Calculated properties

Calculations on AuHgIn [R-3m] with the RPA on formation and cohesion (on r2SCAN's orbitals) yield a cohesive energy by the RPA of 2.15 eV per atom.